First-principles data

trigonal copper gallium sulfide (P3m1, no. 156), -1% biaxial strain parallel to (0001) / GGA-PBEsol / mean density of states in a window of roughly ±0.2 eV centred on E_F 0.110 states/eV per atom / energy relative to the unstrained structure 1.871 meV per atom / mean in-plane stress σ_∥ (positive = tensile) -1.558 GPa
orthorhombic ZrMoP2 (Imm2, no. 44) / GGA-PBE / mean density of states in a window of roughly ±0.2 eV centred on E_F 0.283 states/eV per atom / mean magnitude of the group velocity on the Fermi surface 2.653 10⁵ m/s
orthorhombic ordered Hf0.5Zr0.25Ti0.25N (Cmmm, no. 65), strained +5.4% in shear between [001] and [010] / GGA-PBE / mean density of states in a window of roughly ±0.2 eV centred on E_F 0.374 states/eV per atom / energy relative to the unstrained structure 13.64 meV per atom / stress in shear 7.122 GPa
rhombohedral Fe2InO4 (R-3m, no. 166), +3% biaxial strain parallel to (0001) / GGA-PBEsol / mean density of states in a window of roughly ±0.2 eV centred on E_F 0.564 states/eV per atom / degree of spin polarisation around E_F -86.69 % / largest on-site spin moment 3.812 μB / energy relative to the unstrained structure 17.75 meV per atom / mean in-plane stress σ_∥ (positive = tensile) 7.692 GPa
monoclinic ZrPtAs2Br2 (Pm, no. 6) / rev-vdW-DF2 / mean density of states in a window of roughly ±0.2 eV centred on E_F 0.255 states/eV per atom
PrRu2Si2 (I4/mmm) / GGA-PBE / mean density of states in a window of roughly ±0.2 eV centred on E_F 1.198 states/eV per atom / degree of spin polarisation around E_F 58.68 % / largest on-site spin moment 1.939 μB [experimental value: ordered moment 2.76 μB (for Pr, 0 K, Mössbauer)]
orthorhombic AgNS2 (Imm2, no. 44), pressure: 8 GPa / PBE+D3(BJ) / mean density of states in a window of roughly ±0.2 eV centred on E_F 0.503 states/eV per atom / mean magnitude of the group velocity on the Fermi surface 4.029 10⁵ m/s
NbVMoSi6 (P2) / LDA / mean density of states in a window of roughly ±0.2 eV centred on E_F 0.413 states/eV per atom